First-principles data

Ca2Zn2I (space group P6_3/mmc, #194) was studied in r2SCAN+rVV10, where its volume equals 27.2 Å³/atom.